Computed values

When a neutral S vacancy (next to 4 Ca and 1 Sn) in Ca2SnS4 (Pbam) (28-atom cell) is calculated with r2SCAN+D3(BJ), the computed max. energy gap near EF is 0.552 eV and the computed gap between the highest occupied and lowest unoccupied levels is 0.552 eV. As measured, undoped Ca2SnS4 (orthorhombic) has a band gap of 2.32 eV. When a (11-20)-oriented Sc4Zn3Al surface (R-3m) (9.4 Å thin film) is calculated with PBEsol, the electronic density of states near the Fermi level (within about 0.2 eV) is 1.126 states/eV per atom. We ran LDA on GeSi2 (P-3m1) and found that its computed max. energy gap near EF is 0.218 eV and its computed gap between the highest occupied and lowest unoccupied levels is 0.218 eV. We ran HSE06 on MoNiCu2 (P4mm) and found that its electronic density of states near the Fermi level (within about 0.4 eV) is 0.484 states/eV per atom. When a (110)-oriented Co2GaGe surface (Fm-3m) (4.0 Å thin film) is calculated with r²SCAN (remark: doubtful), the total magnetic moment per atom is 0.58 μB per atom. When MnSnSe4 (C2/m) is calculated with HSE06, the maximum atom-resolved spin moment is 3.808 μ_B. When Ge substituting for As in Co2AsO4Cl (P21/m) (1 in 4) is calculated with r2SCAN+rVV10, the ΔE_sub is -0.33 eV. We ran HSE06 on a film with its surfaces parallel to the (010) planes of Hf3Pd2NiGaAl2 (~12 Å thick ({10-10} of the parent hexagonal lattice), outermost Pd replaced by Pt) and found that its electronic density of states near the Fermi level (within about 0.2 eV) is 0.372 states/eV per atom.